First-principles data

the gas-phase dissociative electron attachment e⁻ + CClBrI2 → CClI2 + Br⁻; CCSD(T)//ωB97X-D3(BJ) (remark: not checked against measurements); 0 K thermochemical limit for the reaction: -1.07 eV
gas-phase dissociative ionization e⁻ + Ru(EtCp)Me(CO) → Ru(EtCp)(CO) + CH3⁺ + 2 e⁻; r²SCAN-D4//ωB97X-D3(BJ) (remark: not checked against measurements); 0 K thermochemical limit for the reaction: 12.55 eV
electron-impact dissociative attachment of HfCl2(NH3) gas forming HfCl(NH3) and Cl⁻; B2GP-PLYP-D3(BJ)//ωB97X-D3(BJ) (remark: not checked against measurements); 0 K thermochemical limit for the reaction: 1.38 eV
gas-phase ion-pair formation e⁻ + GaMe2(OCH2CF3) → GaMe(OCH2CF3)⁺ + CH3⁻ + e⁻; r²SCAN-D4//ωB97X-D3(BJ) (remark: not checked against measurements); 0 K thermochemical limit for the reaction: 9.67 eV
electron-induced loss of a singly charged chlorine cation from gas-phase Y(SiH3)Cl2 leaving neutral Y(SiH3)Cl and 2 free electrons; ωB97M-V//ωB97X-D3(BJ) (remark: not checked against measurements); 0 K thermochemical limit for the reaction: 18.41 eV
RuF(OH)⁻ formation by electron attachment to gas-phase RuF2(OH) with loss of a neutral fluorine atom; PBE0-D3(BJ)//ωB97X-D3(BJ) (remark: not checked against measurements); 0 K thermochemical limit for the reaction: 1.91 eV
formation of the Zn(SiCl3)⁺/Cl⁻ ion pair in electron collisions with free Zn(SiCl3)Cl molecules; r²SCAN-D4//ωB97X-D3(BJ) (remark: not checked against measurements); 0 K thermochemical limit for the reaction: 8.26 eV
the gas-phase dissociative ionization e⁻ + Nb(OH) → Nb⁺ + OH + 2 e⁻; CCSD(T)//ωB97X-D3(BJ) (remark: not checked against measurements; an atom's spin-orbit lowering may be too small); 0 K thermochemical limit for the reaction: 11.55 eV
gas-phase dissociative electron attachment e⁻ + SiMe2(OMe)2 → SiMe(OMe)2⁻ + CH3; r²SCAN-D4//ωB97X-D3(BJ) (remark: not checked against measurements); 0 K thermochemical limit for the reaction: 2.79 eV
the gas-phase dissociative electron attachment e⁻ + Rh(MeCp)(CO) → Rh(CO) + MeCp⁻; ωB97M-V//ωB97X-D3(BJ) (remark: not checked against measurements; a ground state's spin is unsure); 0 K thermochemical limit for the reaction: 1.23 eV
gas-phase dissociative attachment (e + NbO(OH)2 → OH⁻ + NbO(OH)); PBE0-D3(BJ)//ωB97X-D3(BJ) (remark: not checked against measurements); 0 K thermochemical limit for the reaction: 3.62 eV
electron-induced loss of a singly charged chlorine cation from gas-phase CFCl2Br leaving neutral CFClBr and 2 free electrons; PBE0-D3(BJ)//ωB97X-D3(BJ); 0 K thermochemical limit for the reaction: 16.06 eV
the gas-phase dissociative electron attachment e⁻ + SnCl(NH2)3 → Sn(NH2)3⁻ + Cl; r²SCAN-D4//ωB97X-D3(BJ) (remark: not checked against measurements); 0 K thermochemical limit for the reaction: 1.94 eV
electron-induced loss of a singly charged iodine cation from gas-phase CHClBrI leaving neutral CHClBr and 2 free electrons; r²SCAN-D4//ωB97X-D3(BJ); 0 K thermochemical limit for the reaction: 12.10 eV
gas-phase dissociative attachment (e + Zr(NH2)2 → NH2⁻ + Zr(NH2)); PBE0-D3(BJ)//ωB97X-D3(BJ) (remark: not checked against measurements; a ground state's spin is unsure); 0 K thermochemical limit for the reaction: 3.78 eV
gas-phase dissociative electron attachment e⁻ + PdCp → Pd + Cp⁻; B2GP-PLYP-D3(BJ)//ωB97X-D3(BJ) (remark: not checked against measurements; a structure keeps a stray imaginary mode); 0 K thermochemical limit for the reaction: 0.05 eV
gas-phase ion-pair formation e⁻ + Co(allyl)(CO) → Co(allyl)⁻ + CO⁺ + e⁻; PBE0-D3(BJ)//ωB97X-D3(BJ) (remark: not checked against measurements; the double hybrid and the other functionals disagree; a ground state's spin is unsure); 0 K thermochemical limit for the reaction: 15.23 eV
the gas-phase ion-pair formation e⁻ + SiF2(OH)2 → SiF2(OH)⁺ + OH⁻ + e⁻; ωB97M-V//ωB97X-D3(BJ) (remark: not checked against measurements); 0 K thermochemical limit for the reaction: 12.35 eV
gas-phase dissociative electron attachment e⁻ + SeMeBr → SeBr + CH3⁻; ωB97M-V//ωB97X-D3(BJ) (remark: not checked against measurements); 0 K thermochemical limit for the reaction: 2.49 eV